Computed values

When SiH3CH3 on TaSi2(10-12) with Si termination and an Cl precoverage of 9.2 per nm² (surface cell area 1.53 nm²) is calculated with r2SCAN+rVV10//rev-vdW-DF2 (remark: the same calculation in rev-vdW-DF2 missed its lab check on clean surfaces; the surface itself rearranges; the layer has a lower arrangement that the search missed; may include a further rebuilding of the surface; the layer is metastable), the chemisorption or physisorption energy (negative if bound) is -0.25 eV. When the removal of one surface atom as MoBr4(g) on Br/Mo(100) with 10.1 Br atoms nm⁻² adsorbed on the originally clean surface (0.79 nm² surface cell) is calculated with rev-vdW-DF2//r2SCAN+rVV10 (remark: not checked against measurements; an upper bound; r2SCAN+rVV10's magnetism here may be an artefact), the removal energy at the easiest site found, with any ligands taken from the surface is 5.51 eV. When La- and W-codoped o-ZrO2 (Pca2₁), La at 6.25% and W at 3.12% of the cation sublattice (cell and ions relaxed to zero stress, single Zr29La2WO64 SQS cell) is calculated with r2SCAN+rVV10, the average bond distance of La to its bonded neighbors is 2.377 Å. When gaseous FeI(CO)4 (name: tetracarbonyliodoiron) is calculated with binary-encounter-Bethe (BEB) theory on G0W0 levels//ωB97X-D3(BJ) (remark: not checked against measurements), the total ionisation cross section σ_ion for 10 eV electrons is 0.529 Å², the total ionisation cross section σ_ion for 12 eV electrons is 1.72 Å², the total ionisation cross section σ_ion for 15 eV electrons is 3.35 Å², the total ionisation cross section σ_ion for 20 eV electrons is 6.61 Å², the total ionisation cross section σ_ion for 30 eV electrons is 12.6 Å² and the total ionisation cross section σ_ion for 50 eV electrons is 18.1 Å². We ran LAK on r2SCAN+rVV10 geometries on 2H-MoS2 (P63/mmc) with Se on 6.25% of the S sites (2.3×10²¹ cm⁻³) (bulk layered crystal, periodic array of neutral dopants, at the undoped r2SCAN+rVV10 lattice, no spin-orbit coupling) (remark: not checked against measurements) and found that its ratio of doped to pristine conduction band velocity where EF would lie with one electron per dopant, corrected for the array's zone folding is 1.04, its unfolded CB spectral weight at EF assuming 1 e⁻ per dopant is 98 %, its Se character of the conduction band at the Fermi level corresponding to one electron per dopant is 2.2 % and its wavefunction weight of the undoped conduction band on the replaced atom, at the nominal Fermi level for one electron per impurity atom is 1.8 %. We ran rev-vdW-DF2 on Sc substituting for one Si atom at a depth of 0.4 Å in Si-terminated NbSi2(10-12) and found that its vertical offset of Sc above the highest atoms of the clean substrate is 0.11 Å, its off-site displacement of Sc is 0.52 Å, its r(Sc–nearest Si) is 2.77 Å, its r(Sc–nearest Nb) is 2.86 Å, its QTAIM charge of Sc is 1.11 e and its maximum host-atom displacement Δr_max is 0.13 Å. We ran RPBE//rev-vdW-DF2 on the reaction Al(acac)(CH3)2* → Al(acac)(CH3)* + CH3* on Cu(111) (acac: acetylacetonate) and found that its transition-state energy referenced to the vapour-phase reactant is 1.55 eV. We ran DFT-r2SCAN on an O atom (bonded to 3 In and 1 Zn; 3.29 Å from the defect) at an O vacancy holding one H (charge +1; as H on metal; the missing O was bonded to 4 In and 1 Zn; nearest metals Zn at 2.1 Å, In at 2.3 Å, In at 2.3 Å, In at 2.5 Å and In at 2.7 Å) in amorphous oxide of In and Zn in the atomic ratio 2:1 (remark: not checked against measurements; a learned potential made the glass; without the cell's charged background, about 0.2 eV higher per unit of positive charge; with the core hole its sign may differ) and found that its O 1s BE shift (initial state only) vs. mean O BE of the defect-free film is -0.02 eV and its initial-state ΔBE(O 1s) vs. the same atom without the defect is -0.15 eV. We ran RPBE on Zn diffusion along the Σ11 (113)[1-10] symmetric tilt grain boundary in fcc Rh (remark: the same calculation in r2SCAN missed its lab check) and found that its energy change on segregation from the lowest-energy site in bulk Rh (negative if energetically favourable) is -0.13 eV. When C on O's site with added H near the interface of amorphous Al2O3 on amorphous InGaZn4O7 (1.9 Å into the amorphous InGaZn4O7 from interface 1) is calculated with HISS (remark: one site in one model; a metastable level in HSE06; the passivant doesn't stay bonded at the defect; its depth differs with its charge; the same calculation in HSE06 missed its lab check), the +2/+1 trap level above the valence band edge of amorphous InGaZn4O7 is 2.20 eV. We ran r2SCAN+rVV10 on a neutral Te atom on Sb's site in clean InSb (110) (1.80 nm² surface cell) and found that its Bader charge of Te in the topmost layer is -0.64 e, its net Bader charge on the Te atom in the second atomic layer is -0.66 e, its Bader charge of the Te atom in the third atomic layer is -0.67 e, its QTAIM charge of the Te atom in the fourth atomic layer is -0.65 e and its net Bader charge on the Te atom in the sixth atomic layer is -0.65 e. We ran ωB97X-D3(BJ) on gaseous AsMe2(NEtMe) (name: (ethylmethylamino)dimethylarsine) and found that its Hirshfeld atomic charge of As is 0.22 e, its least positive q_Hirshfeld on one Me ligand is -0.06 e, its most positive Hirshfeld ligand charge q(CH3) is -0.05 e and its net charge on the NEtMe moiety from Hirshfeld population analysis is -0.11 e. We ran PBEsol ΔSCF on r2SCAN geometries on the v(N)-Hf(Si) associate in β-Si3N4 (P63/m, #176) (charge -1, on the N site with 3 Si at 1.73 Å, atom: Si with 3 N at 1.78 to 1.81 Å, 1.7 Å from the defect) (remark: such values missed their lab check; the frozen core may make Si's shifts 10 to 20% too large) and found that its ΔEB(Si 2p) relative to the perfect crystal is -1.86 eV. We ran G0W0@ωB97X-D3(BJ)//ωB97X-D3(BJ) on gaseous As(NH2)3 (name: triaminoarsine) (remark: not checked against measurements) and found that its ionisation energy of occupied level 10, counted from the highest, degenerate levels grouped is 26.2 eV and its ionisation energy of occupied level 11, counted from the highest, degenerate levels grouped is 27.5 eV. We ran RPBE on r2SCAN geometries on Rh in solid solution in nickel silicide (Ni2Si) (Pnma, #62) (chemical potentials bounded by the elemental phases or spontaneous vacancy formation, competing compounds not considered) (remark: the same calculation in r2SCAN missed its lab check) and found that its equilibrium activation energy for diffusion by the Ni vacancy mechanism, relative to its most stable site (Ni-rich limit) is 2.15 eV and its equilibrium activation energy Q for diffusion via Ni vacancies in the Si-rich limit, measured from its lowest-energy site is 1.38 eV. When perovskite PbTiO3 ((111) film at -2% biaxial strain, space group P1, pseudocubic axes a ≤ b ≤ c) is calculated with DFT-PBEsol (remark: not checked against measurements; functionals give different space groups), the average polar displacement of Ti along a is 0.037 Å, the average polar displacement of Ti along b is 0.154 Å and the mean polar off-centring of titanium along the c axis is 0.185 Å.